Hf2ZrS4Te2 (C2/m) was studied in rev-vdW-DF2 (remark: doubtful: it includes the strain energy of another functional's geometry), where its formation energy from the elements equals -1.43 eV per atom.